Computed values

Crystal & Space group & Method & Remark & net magnetization [μB/atom] \\
\hline
Li$_{4}$WO$_{5}$ (lithium tungsten oxide) & I4, tetragonal & r2SCAN & - & 0.00 \\
CdP2 & I4122 & PBE & - & 0.00 \\
La$_{2}$GdN$_{3}$ (lanthanum gadolinium nitride) & P-3m1, trigonal & r2SCAN & - & 1.17 \\
BaZrSiO$_{5}$ & C2/c, monoclinic & r2SCAN & - & 0.00 \\
K$_{2}$Ni$_{3}$F$_{12}$ (potassium nickel fluoride) & R-3m, rhombohedral & r2SCAN+U & the magnetic order is undecided & 0.12 \\
ScZr$_{2}$Br$_{2}$Cl$_{5}$ & C2, monoclinic & r2SCAN+rVV10 & - & 0.00 \\
Yb$_{2}$InSi$_{2}$ (ytterbium indium silicide) & P4/mbm, tetragonal & r2SCAN & - & 0.00 \\
Li$_{3}$BaCuSe$_{3}$ (lithium barium copper selenide) & Pmm2, orthorhombic & r2SCAN+rVV10 & - & 0.00 \\
intermetallic SrPdSn & Pnma, orthorhombic & r2SCAN & - & 0.00 \\
TiP-type HfAs & - & r2SCAN & - & 0.00 \\
CuScSnSe$_{3}$ (copper scandium tin selenide) & Cmcm, orthorhombic & r2SCAN & - & 0.00 \\
Mn$_{2}$O$_{2}$(SO$_{4}$) & P-42m, tetragonal & PBE & - & 0.00 \\
Li$_{4}$BeAs$_{2}$ (lithium beryllium arsenide) & R3m, rhombohedral & r2SCAN & - & 0.00 \\
MnRhPdSb & F-43m & r2SCAN & - & 1.09 \\
TaNb$_{6}$C (tantalum niobium carbide) & Cm, monoclinic & r2SCAN+rVV10 & - & 0.00 \\
BaAlSiH & P3m1, trigonal & r2SCAN & - & 0.00 \\
Ba$_{3}$Ta$_{2}$O$_{8}$ (barium tantalum oxide) & R-3m, rhombohedral & r2SCAN & - & 0.00 \\
Sr$_{4}$Lu$_{6}$O$_{13}$ (strontium lutetium oxide) & C2/m, monoclinic & r2SCANh & - & 0.00 \\
Ir$_{3}$AsS$_{4}$ & Cc, monoclinic & r2SCAN & - & 0.00 \\
Ac$_{2}$Cu$_{2}$O$_{5}$ (actinium copper oxide) & Pmmm, orthorhombic & r2SCAN & - & 0.00 \\
CdI2-type manganous iodide & - & HSE06+D3 & - & 0.00 \\
NaCoPt$_{2}$O$_{6}$ (sodium cobalt platinum oxide) & R3, rhombohedral & r2SCAN & - & 0.00 \\
Mn$_{2}$CrN$_{4}$ (manganese chromium nitride) & Fd-3m, cubic & r2SCAN & - & 1.14 \\
NiMn2TeO6 & R3 & r2SCAN+U & - & 0.20 \\